Formula & System & Functional & Remark & Result \\
\hline
regular C-C bond with added NH near the interface of SiO2 on the polar faces of 4H-SiC (model 4) & 1.1 Å deep in 4H-SiC, interface 1, Si-face (0001) 4H-SiC/SiO$_{2}$ & HSE & one site in one model; one charge is only metastable; a lower structure may be missing; the defect moves or rebonds away from this site; its depth differs with its charge; this method missed its lab check & thermodynamic transition level ε(+2/+1) relative to the 4H-SiC valence band maximum -0.06 eV \\
an O vacancy with added H near the interface of Al2O3 on 4H-SiC(0001) & 0.8 Å into the amorphous Al2O3 from interface 1, the Si face, (0001), of 4H-SiC against Al2O3 & r²SCAN & one site in one model; a metastable level in HSE06; the glass itself may hold the carrier; includes a wider rearrangement of the stack; the same calculation in HSE06 missed its lab check & thermodynamic transition level ε(0/-1) relative to the 4H-SiC valence band maximum 2.02 eV \\